Computed values

When Hf at the Al position next to Hf at the Al position in wurtzite AlN (charge -1, spin 1/2, about Cs symmetry, nucleus: Al with 4 N at 1.77 to 1.90 Å, 3.32 Å from the atom with the most spin) is calculated with r2SCAN on HSE06 geometries, the quadrupole coupling eQVzz/h of ²⁷Al is -4.84 MHz and the net spin on the atom (in its Voronoi cell) is 0.011 electrons.

When SiH4(ads) → SiH3(ads) + H(ads) on NiSi2(111) (Si termination, Ni precoverage 13.0 nm⁻²) (in-plane cell area 1.15 nm²) is calculated with harmonic transition-state theory on optB88-vdW//rev-vdW-DF2 (remark: the same calculation in rev-vdW-DF2 missed its lab check on clean surfaces' barriers), the log10 of the forward rate constant in s⁻¹ (200 °C) is 12.2, the log10 of the forward rate constant in s⁻¹ (300 °C) is 12.4, the log10 of the forward rate constant in s⁻¹ (400 °C) is 12.5, the log10 of the backward rate constant in s⁻¹ (300 °C, per site at unit coverages) is 10.3 and the log10 of the reaction probability per collision from the gas (300 °C) is 0.0.

We ran rev-vdW-DF2 on the reaction Ru(Me-amd)2(CO)2* → Ru(Me-amd)2(CO)* + CO* on Ru(10-15) precovered with 11.8 H per nm² (1.69 nm² cell, Me-amd: N,N'-dimethylacetamidinate) (remark: this method missed its lab check on clean surfaces' barriers; an adsorbed state may be short-lived; DFT didn't follow the whole path) and found that its activation barrier from the adsorbed reactant is 0.45 eV.

We ran RPBE//rev-vdW-DF2 on Al(CH3CH(CH2)CH3)Cl2* → Al(CH3CH(CH2)CH3)Cl* + Cl* on the Al-terminated Ni2Al3(10-11) surface (remark: this method puts whole depositions too far uphill) and found that its reaction energy (each species adsorbed separately) is 0.12 eV.

We ran HSE06 on r2SCAN geometries on an O atom (bonded to 1 In and 3 Zn; 3.18 Å from the defect) at an O vacancy (charge 0; the missing O was bonded to 2 In and 1 Zn; nearest metals Zn at 1.7 Å, In at 2.1 Å, In at 2.5 Å, Zn at 2.7 Å and In at 3.0 Å) in In-Zn-O in the amorphous phase (In:Zn at. ratio 5:1) (remark: such values missed their lab check; a learned potential made the glass; it may ionize in a larger cell) and found that its quadrupole coupling C_Q of ¹⁷O is 1.10 MHz.

When Pca2₁ ZrO2 with 6.25% La on cation sites and 3.12% Cl on anion sites (σ = 0, single SQS configuration, Zr30La2O62Cl2) is calculated with r2SCAN+rVV10, the density is 6.013 g/cm³ and the effective polar phonon frequency is 287 cm-1.

We ran r2SCAN ΔSCF on r2SCAN+rVV10 geometries on a C atom (bonded to H, 2 C and Ru; C-C 1.42 to 1.43 Å, C-Ru 2.30 Å; one of 5 alike) of intact adsorbed RuCp2 on bare RuAl(110) (coverage 1.00 per nm²) (remark: its lab check passed, but had no case like this; partly dissociated, with a bond stretched by over 18%; at best metastable, as a reacted form is lower) and found that its core-level C 1s binding energy (from the Fermi level, calibrated to one measured line) is 284.64 eV.

When manganese at the coincidence-lattice interface between the (0001) face of Ru and the (001) face of TiN (substitutional at the most loosely packed Ru site, 1.01 nm² per solute, 16:11 supercell matching, rotation 4.3°, in-plane strain in TiN of 3.1% and -0.2%) is calculated with DFT (r2SCAN) (remark: not checked against measurements; an idealized interface, with no sites tried inside the TiN), the segregation energy from a substitutional site in bulk Ru (negative if bound) is -0.23 eV.